Formula & Case & Method & Remark & Result \\
\hline
non-crystalline InGaZnO$_{4}$ & Zn atom (bonded to 4 O at 1.90 to 2.05 Å), defect-free quenched configuration #7 & LAK on r2SCAN geometries & such values missed their lab check; a learned potential made the glass; the sign means little, as η is near 1 & QCC C_Q for Zn-67 19.3 MHz \\
a-In–Ga–Zn–O with cation ratio In:Ga:Zn = 1:1:4 & Zn atom (bonded to 4 O; 2.74 Å from the defect) at interstitial H (charge -1; as a hydroxyl; nearest metals Ga at 2.5 Å, Zn at 2.6 Å, Zn at 2.6 Å, In at 2.6 Å and Zn at 2.7 Å) & r2SCAN meta-GGA & such values missed their lab check; a learned potential made the glass; it may ionize in a larger cell; metals trap two of the electrons, and in HSE06 such forms are almost never as stable as charge +1 & QCC C_Q for Zn-67 -14.7 MHz; EFG asymmetry parameter η 0.56 \\
a-In–Ga–Zn–O with cation ratio In:Ga:Zn = 2:2:1 & Zn atom (bonded to 4 O; 3.82 Å from the defect) at interstitial H (charge -1; as H on metal; nearest metals Zn at 1.9 Å, In at 1.9 Å, In at 2.1 Å, In at 3.2 Å and In at 3.3 Å) & LAK on r2SCAN geometries & such values missed their lab check; a learned potential made the glass; usually not the lowest form at this charge & QCC C_Q for Zn-67 -6.2 MHz \\
a-In–Ga–Zn–O with cation ratio In:Ga:Zn = 2:1:2 & Zn atom (bonded to 4 O at 1.95 to 2.12 Å), defect-free quenched configuration #4 & r2SCAN with semicore states & such values missed their lab check; a learned potential made the glass & QCC C_Q for Zn-67 22.0 MHz \\
amorphous Ga-Zn oxide (Ga:Zn = 1:5) & Zn atom (bonded to 4 O; 3.73 Å from the defect) at an O vacancy holding one H (charge +1; as H on metal; the missing O was bonded to 2 Ga and 1 Zn; nearest metals Ga at 1.7 Å, Zn at 1.8 Å, Ga at 3.0 Å, Zn at 3.5 Å and Zn at 3.5 Å) & HSE06 on r2SCAN geometries & such values missed their lab check; a learned potential made the glass; includes a lasting rearrangement of the glass & QCC C_Q for Zn-67 -18.3 MHz \\
a-InZnO (In:Zn = 1:1) & Zn atom (bonded to 4 O; 2.87 Å from the defect) at an O vacancy holding two H (charge 0; as two H on metals; the missing O was bonded to 2 In and 1 Zn; nearest metals Zn at 1.9 Å, In at 2.0 Å, In at 2.1 Å, In at 3.1 Å and In at 3.4 Å) & HSE06 on r2SCAN geometries & such values missed their lab check; a learned potential made the glass; includes a lasting rearrangement of the glass & QCC C_Q for Zn-67 -20.3 MHz \\
a-In–Ga–Zn–O with cation ratio In:Ga:Zn = 1:1:2 & Zn atom (bonded to 4 O; 2.32 Å from the defect) at interstitial H (charge -1; as a hydroxyl; nearest metals Zn at 2.3 Å, Zn at 2.5 Å, Zn at 2.6 Å, In at 2.9 Å and Zn at 2.9 Å) & LAK on r2SCAN geometries & such values missed their lab check; a learned potential made the glass; it may ionize in a larger cell; metals trap two of the electrons, and in HSE06 such forms are almost never as stable as charge +1; includes a lasting rearrangement of the glass & QCC C_Q for Zn-67 -23.7 MHz \\
a-In–Ga–Zn–O with cation ratio In:Ga:Zn = 5:1:6 & Zn atom (neighbours O at 1.87, 1.89 and 1.99 Å; nearest metal Zn at 2.66 Å; 2.62 Å from the defect) at an O vacancy (charge +2; the missing O was bonded to 2 In and 2 Zn; nearest metals In at 2.5 Å, Zn at 2.6 Å, Zn at 2.6 Å, Zn at 2.6 Å and In at 2.7 Å) & LAK on r2SCAN geometries & such values missed their lab check; a learned potential made the glass & QCC C_Q for Zn-67 48.4 MHz; EFG asymmetry parameter η 0.57 \\
a-In–Ga–Zn–O with cation ratio In:Ga:Zn = 4:2:3 & Zn atom (bonded to 4 O; 2.92 Å from the defect) at an O vacancy holding one H (charge -1; as H on metal; the missing O was bonded to 3 In and 1 Zn; nearest metals In at 1.9 Å, In at 2.2 Å, In at 2.2 Å, In at 2.4 Å and Zn at 2.9 Å) & r2SCAN meta-GGA & such values missed their lab check; a learned potential made the glass; it may ionize in a larger cell; metals trap two of the electrons, and in HSE06 such forms are almost never as stable as charge +1 & QCC C_Q for Zn-67 17.6 MHz; EFG asymmetry parameter η 0.84 \\
a-InZnO (In:Zn = 1:3) & Zn atom (bonded to 4 O; 3.00 Å from the defect) at an O vacancy holding one H (charge -1; as H on metal; the missing O was bonded to 3 In and 1 Zn; nearest metals In at 1.7 Å, Zn at 2.0 Å, Zn at 2.2 Å, Zn at 2.7 Å and Zn at 3.0 Å) & r2SCAN meta-GGA & such values missed their lab check; a learned potential made the glass; it may ionize in a larger cell; metals trap two of the electrons, and in HSE06 such forms are almost never as stable as charge +1 & QCC C_Q for Zn-67 -20.4 MHz; EFG asymmetry parameter η 0.69 \\
a-In–Ga–Zn–O with cation ratio In:Ga:Zn = 1:3:6 & Zn atom (bonded to 4 O at 1.97 to 2.06 Å), defect-free quenched configuration #1 & LAK on r2SCAN geometries & such values missed their lab check; a learned potential made the glass & QCC C_Q for Zn-67 22.9 MHz \\
amorphous In-Zn oxide (In:Zn = 1:5) & Zn atom (with a share of the trapped electrons; neighbours O at 2.00, 2.00 and 2.04 Å; nearest metal Zn at 2.56 Å; 1.87 Å from the defect) at an O vacancy (charge 0; the missing O was bonded to 4 Zn; nearest metals Zn at 1.7 Å, Zn at 1.9 Å, Zn at 2.1 Å, Zn at 2.8 Å and Zn at 2.9 Å) & HSE06 on r2SCAN geometries & such values missed their lab check; a learned potential made the glass; it may ionize in a larger cell & QCC C_Q for Zn-67 17.9 MHz; EFG asymmetry parameter η 0.31 \\